| Compound | Space group | System | Theory | Remark | Result |
|---|---|---|---|---|---|
| GaZn2Ti3 | P4/mmm, no. 123 | - | SOGGA | - | E_f -0.33 eV/atom |
| Mg2SrBa2P4 | C2/m, no. 12 | - | DFT (PBEsol) | without LO-TO splitting | top zone-centre optical mode 399 cm^-1 |
| Ga3V2Ti | Cmmm, no. 65 | +2.4% strain applied along the [010] axis | r2SCAN meta-GGA | - | lattice parameter a 3.741 Å; length of lattice vector b 11.57 Å; lattice parameter c 3.977 Å; theoretical density 6.923 g/cm^3; average distance from each atom to its closest neighbor 2.655 Å; minimum distance from Ga to its nearest neighbors 2.664 Å |
| Rh2YCa | Cmmm, no. 65 | - | r2SCAN+D3(BJ)-ATM | - | average DOS within approximately ±0.4 eV of the Fermi level 0.385 states/eV per atom |
| CuTi2Sb2P | Cm | - | PBEsol+DMFT | - | maximum long-time d-shell magnetic moment in the paramagnetic phase 0.208 μB; maximum instantaneous local moment of a d shell 1.657 μB; quasiparticle mass enhancement factor m*/mb 1.154 |
| Cu2PtNiSr4P4 | Imm2, no. 44 | - | SevenNet-0 (machine-learned potential) | - | VRH shear modulus G 25.01 GPa; Young's modulus E in the Hill approximation 67.42 GPa; maximum phonon frequency at Γ (simulation cell) 324.8 cm^-1; Sr2NiCuP2–Sr2PtCuP2 mixing energy (P-6m2 endmembers as reference) -10.66 meV/atom; νH 0.348; longitudinal acoustic velocity (polycrystalline average) 4.373 km/s |
| FeAsSiO | P4mm, no. 99 | - | DFT (PBEsol) | not the ground state | wavenumber of the lowest-lying optical phonon at the Brillouin zone centre (negative if imaginary) 42.21 cm^-1 |
| ScGa2AlN4 | P-42m | -1.6% biaxial strain in the (100) plane | DFT (PBEsol) | - | average volume per atom 11.7 A^3/atom |